Computed values

formula & symmetry & system & theory & result \\
\hline
O4PbTi & C2/c & (010) surface plane & band alignment in G0W0 (on r2SCAN's bands) & ionization energy (G0W0) 9.08 eV; electron affinity χ of the lowest-energy surface from G_0W_0 6.47 eV \\
BLiO4Zn2 & I-42m & - & DFT (r2SCAN) & mean atomic volume 9.5 Å3/atom \\